Calculations on a neutral Si vacancy (V(Si)) in yttrium disilicide (YSi₂) [No. 191] (supercell of 24 atoms) with DFT-PBE yield a density of states N(E) averaged over approximately EF ± 0.4 eV of 0.455 states/eV per atom.
Calculations on a (010)-oriented surface of TiNiGe [No. 62] (t_film = 3.8 Å) with DFT-r2SCAN yield a surface energy of 2.00 J m-2.
Calculations on ordered In₀.₅Ga₁.₅O₃ [No. 146] with DFT-PBE yield a V/N of 10.8 Å3/atom.
With DFT-PBEsol, we obtain for a (112̄0)-oriented surface of hexagonal diamond silicon [No. 194] (H-capped slab of thickness 7.7 Å) an ionization potential (IP) of 4.89 eV.
With MACE-MPA-0+D3(BJ) (machine-learned potential), we obtain for ordered In₀.₅Al₀.₃₇₅Ga₀.₁₂₅S₀.₅Se₀.₅ [No. 6] a bulk modulus K of 30 GPa.
Calculations on GaAlAs2 [Cm] with HSE06@PBE yield a computed energy gap of 1.89 eV.
With DFT-PBEsol, we obtain for the (100) surface of Fe2Ni3 [C2/m] (3.6 Å film) an average nearest-neighbor distance of 2.393 angstrom, a separation of the film's two opposite outermost atomic planes of 2.231 angstrom and a closest atom–atom distance of 2.379 angstrom.
Calculations on the (010) surface of Ta2W2Mo [Fmm2] (6.8 Å film) with DFT-PBEsol yield a surface energy of 3.16 J m-2.
Calculations on SnSSe [Cm] with PBE+D3(BJ) yield a V/N of 24.2 Å3/atom.
With DFT (LDA), we obtain for a (010)-oriented surface of ordered In₀.₂₅Ga₀.₅Al₀.₂₅P [No. 8] (t_film = 9.8 Å) (remark: doubtful: it includes the strain energy of another functional's geometry) a surface energy of 0.83 J m-2.
With DFT-PBEsol, we obtain for a (100)-oriented surface of In₃NAs₂ [No. 44] (t_film = 4.0 Å) a surface energy of 0.48 J m-2.
Calculations on W2MoGe2Si4 [Fmm2] with DFT-PBEsol (remark: without LO-TO splitting) yield a highest Γ-point phonon frequency of 417 cm^-1.
Calculations on a (100)-oriented surface of NbWMoSi₆ [No. 42] (t_film = 4.6 Å) with DFT-PBEsol yield a surface energy of 2.31 J m-2.
Calculations on In on the Bi site (In(Bi)) (site 7 of 8) in ordered Bi₂S₁.₅Se₁.₅ [No. 6] (sublattice concentration 1/16) with HSE06@PBE yield a computed largest energy gap near the Fermi level of 1.571 eV and a computed energy separation between the highest filled and lowest empty states of 1.571 eV.
Calculations on a two-dimensional crystal of AuAsP₂Se₇ [No. 5] (2 ML) with PET-OMat-S+D3(BJ) (machine-learned potential) yield a cleavage energy Ecl of 0.38 J m-2.
With PET-OMAD-S (machine-learned potential), we obtain for Cu on the Li site (Cu(Li)) in wurtzite lithium bromide (sublattice concentration 1/18) a substitutional energy of 2.72 eV.
Calculations on the (010) surface of YSc3InN5 [Imm2] (9.2 Å film) with DFT-r2SCAN yield a computed min. direct gap of 1.206 eV.
With DFT (LDA), we obtain for a two-dimensional crystal of MnBi₂Se₂Te₂ [No. 166] (1-layer) a highest spin moment of any atom of 4.656 Bohr magnetons.
With revPBE, we obtain for a (110)-oriented surface of 3C-silicon carbide (H-capped slab of thickness 7.7 Å) an ionization potential (IP) of 5.07 eV.
Calculations on a neutral Pd-on-Si antisite (Pd(Si)) in PtPdSi [No. 119] (24-atom cell, μi = μi(pure element)) with PET-OMat-S (machine-learned potential) (remark: doubtful) yield a defect formation energy of 2.43 eV.
With SevenNet-0 (machine-learned potential), we obtain for ScInGa₂O₆ [No. 164] an elastic stiffness constant C44 of 86.82 GPa.
Calculations on ordered Zr₀.₅Ti₀.₅Si [No. 31] with DFT-PBE (remark: doubtful: it includes the strain energy of another functional's geometry) yield an E_form of -0.83 eV/atom.
Calculations on MnFe₃ [No. 123] with DFT-PBEsol yield a cell length a of 3.945 angstrom and a unit-cell parameter c of 2.755 angstrom.
Calculations on O substituting for N (next to 3 In and 1 Sc) in In2ScAlN4 [Pm] (25% O) with DFT-PBEsol yield a cell length a of 5.944 angstrom, a lattice parameter b of 3.377 angstrom, a unit-cell parameter c of 5.896 angstrom, an average of the 4 shortest interatomic distances from the doping site of 2.147 angstrom and a change in cell volume per atom of 1.722 %.